Calculated properties

Formula; Symmetry; System; Method; Remark; Isotropic ²⁷Al hyperfine coupling a [MHz]; Axial ²⁷Al hyperfine coupling b (A∥ = a + 2b) [MHz]
sapphire (aluminum oxide); -; (H_i–Cl_O) defect complex, charge +1, spin 1/2, about C1 symmetry, nucleus: Al with 5 O at 1.78 to 2.04 Å, 1 H at 1.83 Å and 1 Cl at 2.26 Å, 1.83 Å from the atom with the most spin; DD-PBE0 on HSE06 geometries; "this charge is never the stable one; the isotropic part lacks core polarization"; -26.9; 5.65
wurtzite AlN; P63mc; interstitial C, charge 0, spin 1, about Cs symmetry, nucleus: Al with 4 N at 1.87 to 1.90 Å, 4.59 Å from the atom with the most spin, mean of 2 alike; DD-PBE0 on HSE06 geometries; "the ground state is unsure; the isotropic part lacks core polarization"; 5.40; 0.45